Calculated properties

An atomically thin sheet of As3 Br3 Sb4 (#12) (1 layer thick) was studied in PBE+D3(BJ), where its enthalpy of formation equals -0.16 eV/atom.